Simulation summary

r2SCAN meta-GGA run on Y2GaSi2 (100) surface [Immm, orthorhombic], 6.0 Å film finished: work function = 3.5 eV
HSE06 hybrid DFT run on MgScPd4Ga2 [R-3m], neutral Sc vacancy, 32-atom cell finished: density of states within about 0.4 eV of the Fermi level = 0.367 states/eV per atom
SevenNet-0 (machine-learned potential) run on Cs2RbGaF6 [Fm-3m, cubic], Cs_Rb^0 center, 40-atom cell, from the pure elements finished: formation energy = 0.3 eV
DFT (PBEsol) run on Co3Pt [I4/mmm], (100) surface, 9.0 Å film finished: mean distance to the nearest neighbour = 2.480 Å, distance between the film's outermost nuclei = 7.231 Å, shortest distance between two atoms = 2.414 Å
TM run on Hf5AlPb2, (101)-oriented film, about 7 Å thick, with Ge for the outermost Pb finished: density of states within about 0.2 eV of the Fermi level = 0.987 states/eV per atom
HSE06 hybrid DFT run on tetraberyllium boride (100) surface [P4/nmm, tetragonal], 6.7 Å film finished: density of states within about 0.2 eV of the Fermi level = 0.145 states/eV per atom
PET-OMat-S (machine-learned potential) run on Co8Al [I4/mmm, tetragonal] finished: lowest optical phonon at the zone centre (negative if imaginary) = 156.4 cm⁻¹
LAK run on Mn4Rh3AuSb4 [P-43m, cubic] finished: density of states within about 0.4 eV of the Fermi level = 0.458 states/eV per atom, spin polarisation near the Fermi level = 16.40 %, largest spin moment on one atom = 4.148 μB, energy of mixing from MnRhSb and MnAuSb in the F-43m structure = -25.2 meV/atom